Computed values

bare Mo(110), reaction Ru(tmm)(CO)3 → Ru(tmm)(CO)2* + CO* (Ru(tmm)(CO)3 = tricarbonyl(trimethylenemethane)ruthenium) at a full inhibitor layer of bis(dimethylamino)dimethylsilane (bound by SiMe2(NMe2)2 → SiC6H17N2* + ½ H2; 2.0 per nm²), 1.54 nm² cell
functional: optB88-vdW//r2SCAN+rVV10
remark: not checked against measurements; the inhibitors move aside, over an unknown barrier
ΔEr for forming the adsorbed products from the non-interacting reactants: -2.27 eV

the gas-phase reaction Mo(CO)5(OH2) → Mo(CO)4(OH2) + CO
functional: a collision-limit estimate on r2SCAN-D4//PBE0-D3(BJ)
remark: not checked against measurements
maximum possible log10 k∞ at 200 °C, k∞ in s⁻¹: 0.6
maximum possible log10 k∞ at 300 °C, k∞ in s⁻¹: 3.5
maximum possible log10 k∞ at 400 °C, k∞ in s⁻¹: 5.6

WC [P-6m2], randomly distributed substitutional Cl on C sites, 11.8 defects per 100 lattice sites, i.e. 24% of the C sublattice
functional: r2SCAN on PBEsol geometries
electronic density of states at the Fermi energy, N(EF): 0.37 states/(eV atom)

gas-phase dissociative ionization e⁻ + TiCpH → TiH⁺ + Cp + 2 e⁻
functional: ωB97M-V//ωB97X-D3(BJ)
remark: not checked against measurements; unsure, as CCSD(T) disagrees
0 K thermochemical limit for the reaction: 10.87 eV

isolated O⁰–Sr⁰ atom pair, lowest-lying state found, unrestricted orbitals
functional: scalar-relativistic r2SCAN
⟨S²⟩ at 1 Å: 0.00
⟨S²⟩ at 1.1 Å: 0.00
⟨S²⟩ at 1.2 Å: 0.00
⟨S²⟩ at 1.3 Å: 0.00
⟨S²⟩ at 1.4 Å: 0.00
⟨S²⟩ at 1.5 Å: 0.00

clean copper (111) surface, reaction Hf(NMe2)4 → C8H23HfN4* + H* (by C-H scission; Hf(NMe2)4 = tetrakis(dimethylamido)hafnium) at a full inhibitor layer of 3-hexyne (bound by hexyne → C6H9* + ½ H2; 2.7 per nm²), less one molecule per cell,, 1.48 nm² surface unit cell, gas-phase pressure of 10 Pa
functional: transition-state theory on optB88-vdW//r2SCAN+rVV10
remark: not checked against measurements; an unconfirmed saddle; the inhibitors move aside, over an unknown barrier; with estimated vibrations
Arrhenius activation energy at 250 °C, relative to the adsorbed state: 1.08 eV
log10 of the first-order rate constant for reaction of the adsorbed species, in s⁻¹, at 250 °C: -0.5
log10 of the rate constant of the reverse reaction in s⁻¹ at 250 °C: 11.5
decadic logarithm of the reaction probability per incident molecule at 250 °C: -10.3

isolated Sn⁰–Tl⁰ atom pair, lowest state found, head-on (180° c.m. scattering), c.m. energies
functional: scalar-relativistic ωB97M-V
remark: not checked against measurements; lacks spin-orbit coupling, which matters here
r_min at 1 eV: 2.184 Å
r_min at 3 eV: 2.045 Å
r_min at 10 eV: 1.814 Å
r_min at 30 eV: 1.566 Å
r_min at 100 eV: 1.286 Å

InAs (F-43m) with Si on 3.12% of the In sites (5.6×10²⁰ cm⁻³), periodic array of neutral dopants, at the undoped r2SCAN+rVV10 lattice, no spin-orbit coupling
functional: LAK on r2SCAN geometries
remark: not checked against measurements
ΔE_VBM (doped minus undoped, host cores aligned): -0.052 eV
band-unfolding weight of the VBM state: 97 %
percentage contribution of silicon to the valence band maximum (VBM): 0.3 %
host-core-aligned shift of the conduction band minimum (CBM) with doping: -0.134 eV
Bloch character retained by the conduction band edge: 94 %
fraction of the conduction band edge state on silicon: 2.6 %

AlMe2(OiPr) adsorbed on fluorinated α-Al2O3(0001), with 15.3 bridging F per nm², molecularly adsorbed at 0.73 per nm²
functional: r2SCAN+rVV10
shortest nonbonded Al···F distance between adsorbate Al and surface F: 2.76 Å

anatase polymorph of TiO2 with 1 Be and 2 Ta incorporated substitutionally at Ti sites for every 8 formula units, most favorable arrangement found, P1 symmetry, no external stress, a ≤ b in the ideal anatase frame
functional: r2SCAN+rVV10
remark: this method missed its lab check; the cell is polar, so this may be a frozen ferroelectric's response
frequency of the soft mode polarized along a: 218 cm-1
b-axis soft-mode frequency: 254 cm-1
ω_soft (E ∥ c): 256 cm-1
fraction of the a-axis ionic permittivity due to the soft mode: 0.19
proportion of the ionic dielectric response along b arising from the soft phonon: 0.35
fractional soft-mode contribution to ε_ion along c: 0.12

bixbyite In2O3 [Ia-3], Fe substituting for In (FeIn), charge +1, spin 2, on the In site with 6 O at a mean 2.19 Å, about C2 symmetry, nucleus: In with 6 O at 2.12 to 2.39 Å, 3.85 Å from the atom with the most spin, mean of 2 alike
functional: DD-PBE0 on HSE06 geometries
CQ(¹¹⁵In): 250 MHz
spin-up minus spin-down electron count in the atom's Voronoi cell: 0.003 electrons

a shorted capacitor of wurtzite Zn0.67Mg0.33O (0001) between Pt(111) electrodes, 8 cation planes thick, ordered alloy with zigzag chains of the rarer cation, fcc Pt strained to fit the film, abrupt single-domain model, planes counted from the interface that the polarization points away from
functional: r2SCAN+rVV10
remark: not checked against measurements
mean Bader charge per cation in cation plane 7: 1.41 e
mean Bader charge per cation in cation plane 8: 1.32 e

free-standing (011) slab of polar orthorhombic (Pca21) ZrO2 with 8 cation layers, slab at +1.5% equibiaxial strain, polar axis along [001], coverage of 1 OH⁻ (positive face) and 1 H⁺ (negative face) per 39 Å²
functional: r2SCAN+rVV10
remark: not checked against measurements
average net cation charge from Bader analysis in cation layer 7, counted from the face with positive bound charge: 2.69 e
average net cation charge from Bader analysis in cation layer 8, counted from the face with positive bound charge: 2.62 e

the aqueous cleavage of the Si-Cl bond of SiH(SiH3)2-Cl (a cluster model of silicon after a halogen's etch) by water, 3 further explicit waters, in pure water, associative path
functional: ωB97M-V/C-PCM//B3LYP-D4
remark: this method missed its lab check; the change with temperature is unreliable; rough, as its top isn't a saddle
log₁₀(k_TST/s⁻¹) per bond (pure H₂O, 80 °C): 6.6
log₁₀(k_TST/s⁻¹) per bond (pure H₂O, 160 °C): 6.5

clean tungsten (110) surface, reaction MoO2Cl2 → MoO2Cl* + Cl* at a full inhibitor layer of trimethoxy(propyl)silane (bound by Si(nPr)(OMe)3 → SiC5H13O2* + CH2O* + ½ H2; 2.0 per nm²), 1.48 nm² surface unit cell, gas-phase pressure of 10 Pa
functional: transition-state theory on optB88-vdW//r2SCAN+rVV10
remark: not checked against measurements; the adsorbed precursor is ionized, so this holds only at about one per cell; the inhibitors move aside, over an unknown barrier; the product can fall back, so it assumes a further step that takes 1 s; with estimated vibrations
log10 of the site-normalised net rate (s⁻¹) at 250 °C, parallel reactions not considered: 3.8
log10 of the site-normalised net rate (s⁻¹) at 400 °C, parallel reactions not considered: 0.0
log10 of the site-normalised net rate (s⁻¹) at 550 °C, parallel reactions not considered: -2.5

amorphous Al2O3 layer contacted on both sides by Pt(111), Al atom (bonded to 5 O at 1.81 to 2.02 Å; 3.9 Å into the amorphous Al2O3 from the electrode's outer plane) in a stack
functional: DFT (r2SCAN)
remark: one small model of the interface
net atomic charge of Al from Bader analysis of the ground state: 2.59 e
occupancy gain of the atom carrying the core hole (states within about ±1 eV of EF): 0.00

GaAs [F-43m], under negative hydrostatic pressure
functional: DFT (r2SCAN)
stress under hydrostatic tension at 0.8% mean linear strain: 1.63 GPa
stress under hydrostatic tension at 2% mean linear strain: 3.74 GPa
stress under hydrostatic tension at 4% mean linear strain: 6.46 GPa
stress under hydrostatic tension at 6% mean linear strain: 8.37 GPa
stress under hydrostatic tension at 8% mean linear strain: 9.70 GPa
stress under hydrostatic tension at 10% mean linear strain: 10.5 GPa

oxygen interstitial near the heterointerface of an amorphous SiO2 film on amorphous InGaZnO4, 1.6 Å from interface 2 in a-SiO2, bonded to 2 O for q = +2 and to 2 Si for q = -2, EF at the VBM of a-InGaZnO4, relative to O2 molecules
functional: hybrid DFT (HSE06)
remark: one site in one model; the defect moves or rebonds away from this site; not converged with the cell's size; not checked against measurements
formation energy of the defect with charge q = -1: 3.82 eV
formation energy of the defect with charge q = -2: 5.70 eV

cleavage of the Si–N bond of the silicon nitride cluster model SiF3-NHSiH3 by H3PO4 in aqueous solution, 3 additional explicit H₂O, etchant at 1 mol L⁻¹, associative reaction path
functional: r2SCAN-D4/SMD//B3LYP-D4
remark: this method missed its lab check
ΔGRC relative to isolated reactants (T = 25 °C): 19.0 kJ mol⁻¹
free energy of the Si–O bond-forming transition state TS1 relative to the isolated reactants at 25 °C: 25.7 kJ mol⁻¹
free energy of intermediate 1 (adduct) at 25 °C with respect to the separated reactants: 3.7 kJ mol⁻¹
free energy of the hydrogen-transfer transition state TS2 with respect to the isolated reactants at 25 °C: 9.5 kJ mol⁻¹
Gibbs energy ΔG of the 2nd intermediate (addition complex) relative to the infinitely separated reactants at 25 °C: -18.4 kJ mol⁻¹
free energy of the Si–O bond-forming transition state TS3 relative to the isolated reactants at 25 °C: 5.3 kJ mol⁻¹

Ti2CN [I41/amd], Ag migration by the vacancy mechanism, an ordered alloy, on Ti's site, paired with a vacancy of Ti
functional: optB86b-vdW on r2SCAN geometries
remark: not checked against measurements; activation energies built on it missed their lab check
in-plane migration barrier, (001) plane: 4.71 eV
upper-bound activation energy for migration in three dimensions: 5.00 eV
maximum saddle-point energy of the dopant-moving jumps, with the lowest dopant–vacancy pair as zero: 3.36 eV

Ga2RhLi [Fm-3m]
functional: r2SCAN + SOC + Boltzmann transport
remark: the same calculation in r2SCAN missed its lab check
electron mean free path λ at 295 K, from the ρλ product and the phonon-limited resistivity: 4.87 nm
λe (current-weighted, T = 295 K): 5.15 nm

a-SiO2 with a surface OH coverage of 4.1 per nm², reaction O-[C3H9Si]* + HfCpCl3 → O-Hf(C5H5)Cl2* + [C3H9Si]Cl (HfCpCl3 = trichloro(cyclopentadienyl)hafnium) at a full inhibitor layer of (dimethylamino)trimethylsilane (bound by SiMe3(NMe2) + H* → SiC3H9* + C2H7N; 2.8 per nm²), slab cell with a surface area of 1.45 nm²
functional: rev-vdW-DF2//r2SCAN+rVV10
remark: not checked against measurements; one patch of a glass that a learned potential made; the slab has a lower form
ΔE‡ relative to the separated reactants: 1.52 eV
ΔE‡ (from the adsorbed state): 2.01 eV
ΔEr for forming the adsorbed products from the non-interacting reactants: 0.37 eV
ΔEr for non-interacting reactants going to non-interacting products: 0.31 eV

IrCl(CO)3 adsorbed on Ir(111)
functional: r2SCAN+rVV10//rev-vdW-DF2
remark: the same calculation in rev-vdW-DF2 missed its lab check
adsorption energy ΔE_ads (exothermic negative): -3.95 eV
formation energy E_f with respect to solid iridium and gaseous CH4, H2O, HCl and H2: 3.24 eV

the gas-phase dissociation CH2FCH2 → CH2F + CH2, parent molecule: 2-fluoroethyl radical
functional: r2SCAN-D4//ωB97X-D3(BJ)
remark: not checked against measurements
bond cleavage energy at 0 K: 4.07 eV